Compound  Space group  Theory  Mass of H₂O taken up from ice in the first step relative to the material's initial mass [%]
Cr2SiO5  No. 141  r2SCAN  8.5
GaAlO3  No. 155  r2SCAN  6.2